Simulation summary

An In atom (bonded to 4 O; 3.17 Å from the defect) at an O vacancy holding two H (charge 0; as two H on metals; the missing O was bonded to 4 In; nearest metals In at 1.9 Å, In at 2.1 Å, In at 2.4 Å, In at 2.6 Å and In at 3.4 Å) in amorphous oxide of In and Zn in the atomic ratio 2:1 was studied in HSE06 on r2SCAN geometries (remark: such values missed their lab check, which had only other elements; a learned potential made the glass; the sign means little, as η is near 1), where its ¹¹⁵In nuclear quadrupole coupling constant (C_Q) equals 276 MHz. Within LAK on r2SCAN geometries, an In atom (bonded to 7 O; to 6 O without the defect; 2.63 Å from the defect) at interstitial H (charge -1; as a hydroxyl; nearest metals In at 2.6 Å, In at 2.6 Å, Ga at 2.8 Å, Ga at 2.9 Å and In at 2.9 Å) in amorphous oxide of In and Ga in the atomic ratio 2:1 (remark: such values missed their lab check, which had only other elements; a learned potential made the glass; it may ionize in a larger cell; metals trap two of the electrons, and in HSE06 such forms are almost never as stable as charge +1; includes a lasting rearrangement of the glass; the sign means little, as η is near 1) is found to have a ¹¹⁵In nuclear quadrupole coupling constant (C_Q) of 151 MHz. Within HSE06 on r2SCAN geometries, an In atom (bonded to 6 O; 2.96 Å from the defect) at an O vacancy holding two H (charge +2; as one H on metal and a hydroxyl; the missing O was bonded to 3 In; nearest metals In at 1.9 Å, In at 2.2 Å, In at 2.7 Å, In at 3.1 Å and In at 3.3 Å) in amorphous In-Zn oxide (In:Zn = 5:1) (remark: such values missed their lab check, which had only other elements; a learned potential made the glass) is found to have a ¹¹⁵In nuclear quadrupole coupling constant (C_Q) of 202 MHz.